palladium zirconium fluoride (PdZrF₈) [P-1, #2]
functional: r2SCAN+rVV10
volumetric mass density: 4.46 g/cm^3
decomposition energy ΔEd (compound minus competing phases): 25 meV atom⁻¹
crystal binding energy relative to isolated atoms: 4.46 eV per atom

Nb₁₁B₂N₅ [Pmn2₁, #31], (120) facet
functional: PBEsol
work function φ: 3.76 eV

cesium sodium iron oxide (Cs₃NaFe₁₂O₂₀) [Fm-3, #202]
functional: r2SCAN+U
enthalpy of formation: -1.64 eV per atom

Mg₆SiO₈ [Fm-3m, #225]
functional: diffusion Monte Carlo on cohesion (with LDA's fixed nodes, against r2SCAN)
cohesive energy correction ΔE_coh from diffusion quantum Monte Carlo: -0.09 eV per atom

Ni2Pd3Cu2Au [P4mm]
functional: r²SCAN
largest atomic magnetic moment: 0.90 μ_B
μ_0M_s: 0.00 T
magnitude of the spin polarisation P at the Fermi energy: 0.00 %
energy advantage of parallel spin alignment over the best alternative arrangement: -5 meV per magnetic atom

Mg-Nb-Sn compound Mg₃Nb₁₅Sn₂ [P-4m2, #115], (100) facet
functional: r²SCAN
surface energy per unit area: 1.99 J/m^2

Ni3Fe6TeO15 [R3c]
functional: r2SCAN+U
theoretical min. direct gap: 2.04 eV

ScGaHfO5 [Pnnm]
functional: r²SCAN
total magnetic moment per atom: 0.00 μ_B/atom

NaCdBi [Pnma]
functional: r2SCAN+rVV10
total magnetic moment per atom: 0.00 μ_B/atom

MgFe3Cu2Al4 [P4/mmm]
functional: r2SCAN+rVV10
largest atomic magnetic moment: 2.07 μ_B
μ_0M_s: 0.00 T
magnitude of the spin polarisation P at the Fermi energy: 0.00 %
energy advantage of parallel spin alignment over the best alternative arrangement: -37 meV per magnetic atom

Ba₃SrLa₄V₈O₂₄ [P4/mmm, #123], (211) facet
functional: r²SCAN
surface energy per unit area: 1.33 J/m^2

niobium molybdenum oxide (NbMoO₂) [Cmc2₁, #36]
functional: r²SCAN
remark: the magnetic order is undecided
largest atomic magnetic moment: 0.48 μ_B
μ_0M_s: 0.16 T
magnitude of the spin polarisation P at the Fermi energy: 34 %
energy advantage of parallel spin alignment over the best alternative arrangement: 1 meV per magnetic atom

Pb₃CdZn₂O₆(OH)₆ [Pnc2, #30]
functional: r2SCAN+rVV10
volumetric mass density: 7.36 g/cm^3
decomposition energy ΔEd (compound minus competing phases): 5 meV atom⁻¹
crystal binding energy relative to isolated atoms: 3.79 eV per atom

Co(CO₃)F [P2/c, #13]
functional: r2SCAN+U+rVV10
largest atomic magnetic moment: 3.01 μ_B
μ_0M_s: 0.00 T
energy advantage of parallel spin alignment over the best alternative arrangement: -76 meV per magnetic atom

cobalt palladium telluride (CoPd₂Te₂) [Ibam, #72]
functional: r²SCAN
volumetric mass density: 9.54 g/cm^3
decomposition energy ΔEd (compound minus competing phases): 72 meV atom⁻¹
crystal binding energy relative to isolated atoms: 3.72 eV per atom
N(EF): 0.39 per eV per atom

Ca2NiAg [Pnma]
functional: r²SCAN
volume per atom: 24.9 A^3/atom